{"formula": "16 µm of 2H-Al2GaInN4, doped to 2e15 cm⁻³", "xc": "Golden-rule ionisation rates on PBE orbitals with energies corrected to HSE06", "minimum hole energy for impact ionisation [eV]": 4.10}